Computed values

compound & space group & system & functional & remark & top optical phonon [cm-1] \\
\hline
Cd$_{2}$SnGeN$_{4}$ & I$\bar{4}$ & same cell size and shape as Zn$_{2}$SnGeN$_{4}$ & r2SCAN meta-GGA & without LO-TO splitting & 879 \\
Ag$_{3}$NbSe$_{2}$Te$_{2}$ & Cmm2 & - & PET-OMAD-S (machine-learned potential) & without LO-TO splitting & 279 \\